Simulation summary

Compound, Space group, Theory, Remark, Formation energy [eV per atom]
Li8SnSiO8, Amm2, LDA, doubtful: it includes the strain energy of another functional's geometry, -2.34
La6C2SnSb, Fm-3m, MACE-MPA-0 (machine-learned potential), -, -0.57
orthorhombic ordered Ta0.5Nb0.5, Pmm2, AM05, doubtful: it includes the strain energy of another functional's geometry, 0.00
rhombohedral Tl3WO3F3, R3, HSE06, -, -1.94
tetragonal TaNb5W4Al2, I4mm, PET-OMat-S (machine-learned potential), -, -0.08
trigonal ZrTaGaC, P3m1, vdW-DF-cx, doubtful: it includes the strain energy of another functional's geometry, -0.74
cubic Sc2RuCu, Fm-3m, RPA@r2SCAN, -, -0.45
monoclinic WOI3, C2/m, r2SCAN+rVV10, -, -0.96
tetragonal NiCo6Al, P4/mmm, r2SCAN, -, -0.10
tetragonal Zr5MoSi4, P4/m, r2SCAN, -, -0.88
monoclinic ordered Ta1.75Nb0.25C, Pm, vdW-DF2, doubtful: it includes the strain energy of another functional's geometry, -0.55
orthorhombic NiPdSi2, Pmc21, r2SCAN, -, -0.48